SrZnOTe [P63mc] was studied in DFT-HSE06, where its theoretical lowest direct bandgap equals 2.817 eV.